Calculations on an O atom (bonded to 3 In and 1 Zn; 3.17 Å from the defect) at an O vacancy holding one H (charge +1; as H on metal; the missing O was bonded to 3 In; nearest metals In at 2.0 Å, In at 2.2 Å, In at 2.3 Å, Ga at 3.2 Å and Zn at 3.6 Å) in amorphous InGaZnO4 of low density (4.75 g/cm³) with r2SCAN meta-GGA (remark: not checked against measurements; a learned potential made the glass; without the cell's charged background, about 0.2 eV higher per unit of positive charge; with the core hole its sign may differ) yield an O 1s BE shift (initial state only) vs. mean O BE of the defect-free film of 0.27 eV and an O 1s binding energy shift in the initial-state approximation, relative to the same atom without the defect of 0.16 eV.